With DFT (r2SCAN), we obtain for an α-In2Se3-type monolayer of GaInSe2Te (Se-Ga-Te-In-Se from the bottom) (relaxed from a polar start, fourfold metal below and sixfold above) (remark: not checked against measurements; rough, as the gap is nearly or fully closed; another form is lower than the polar one) a thickness between its outer atomic planes of 6.82 Å, a height of the middle anion above the metals' mean of 0.311 Å, an out-of-plane 2D polarization (positive upward) of -9.55 pC/m and an electrostatic potential step (vacuum above minus below) of -1.078 V.